First-principles data

1. La4Pt2In5 in P2/m: r²SCAN C44 35.1 GPa, C55 25.2 GPa, C66 30.7 GPa, C15 -0.1 GPa, C25 -0.7 GPa, C35 4.8 GPa
2. orthorhombic Au$_{4}$CuSn in Pmmm: r²SCAN Bader volume averaged over Cu sites 11.0 Å^3, Bader volume averaged over Au sites 19.2 Å^3, Bader volume averaged over Sn sites 19.4 Å^3
3. tetragonal AgAl$_{2}$Pd in P4/mmm: r²SCAN unscreened Drude ħω_p 7.46 eV, lowest bulk plasmon energy 16.28 eV, −ε$_{1}$/ε$_{2}$ at 633 nm 0.03, solar absorptance at zero transmittance 34 %, visible light transmittance of a 10 nm film 23 %, width of the energy range where the principal components of Re ε differ in sign 0.00 eV
4. tetragonal Ir$_{2}$LaV$_{2}$ in I4/mmm, 193Ir Mössbauer resonance: r²SCAN Ir Mössbauer shift δ (w.r.t. Ir metal) 2.83 mm/s
5. monoclinic AgLa$_{6}$Ru$_{3}$ in P2$_{1}$/m: r²SCAN n(Ag 4d) per atom summed over filled states 9.8, barycentre of the filled part of the Ag 4d band referenced to the Fermi energy -5.19 eV
6. hexagonal In$_{3}$Ir$_{2}$La$_{3}$ in P-62m: r²SCAN V$_{zz}$ at the La nucleus -7.81 ×10²¹ V/m², La quadrupolar asymmetry parameter η$_{Q}$ 0.70, La quadrupolar coupling constant C$_{Q}$ (absolute value) 38.9 MHz, max. NQR freq. (La) 7.89 MHz, V$_{zz}$ at the In nucleus -7.37 ×10²¹ V/m², In quadrupolar asymmetry parameter η$_{Q}$ 0.44
7. monoclinic HfP$_{4}$Sc$_{2}$Zr in P2/m: r²SCAN Sc 3d projected DOS at the Fermi level (states/eV per Sc atom) 0.41, Hf 5d projected DOS at the Fermi level (states/eV per Hf atom) 0.62, Zr 4d projected DOS at the Fermi level (states/eV per Zr atom) 0.82, P 3p projected DOS at the Fermi level (states/eV per P atom) 0.11
8. trigonal Cl$_{6}$MnTi in P-31m: r2SCAN+U+rVV10 ΔE$_{hull}$ 62 meV/atom, crystal density 2.61 g/cc
9. Rb2LiYSb2 in #72: r2SCAN+rVV10 Li quadrupolar coupling constant C$_{Q}$ (absolute value) 0.062 MHz, max. NQR freq. (Li) 0.033 MHz, V$_{zz}$ at the Y nucleus 5.35 ×10²¹ V/m², Y quadrupolar asymmetry parameter η$_{Q}$ 0.75, V$_{zz}$ at the Sb nucleus 11.3 ×10²¹ V/m², Sb quadrupolar asymmetry parameter η$_{Q}$ 0.26
10. trigonal Cl$_{6}$KMgRu in P312: HSE06 calculated E$_{g}$ 2.16 eV
11. tetragonal FNa$_{5}$O$_{16}$Si$_{4}$Tb$_{4}$ in I-4: r²SCAN C16 -5.9 GPa
12. La2YSb2 in P4/mbm: r2SCAN+rVV10 (remark: metallic, and in good metals electrons carry most of the heat) bulk modulus divided by modulus of rigidity 1.88, longitudinal speed of sound 4.03 km/s, transverse elastic wave velocity v$_{t}$ 2.25 km/s, average acoustic velocity 2.51 km/s, θ$_{D}$ 236 K, κ$_{ph}$,min 0.48 W/m·K